Simulation summary

We ran HSE03 on neutral Ag_{S} in cubic silver sulfide AgS₂ (Pa-3, #205) (24-atom supercell) and found that its DOS near E_F (about ±0.4 eV) is 0.397 states/eV per atom.